Calculated properties

According to ωB97M(2)//PBE0-D3(BJ), the gas-phase reaction SeH2 + NH3 → SeH(NH2) + H2 (remark: not checked against measurements) has a reaction enthalpy at 298 K of 105.4 kJ/mol.

At the PW6B95-D3(BJ)//ωB97X-D3(BJ) level, the homogeneous gas reaction in which TiF<sub>4</sub> and SiH(CH<sub>3</sub>)<sub>3</sub> swap ligands to yield TiHF<sub>3</sub> and SiF(CH<sub>3</sub>)<sub>3</sub> (remark: not checked against measurements) shows a reaction enthalpy at 298 K of 41.7 kJ/mol.